| compound | symmetry | theory | CIELAB lightness L* | redness (a*) | CIELAB b* | C*ab |
|---|---|---|---|---|---|---|
| Y2Pd4GeSi3 | P-4m2 | r2SCAN | 77 | 6 | 10 | 11 |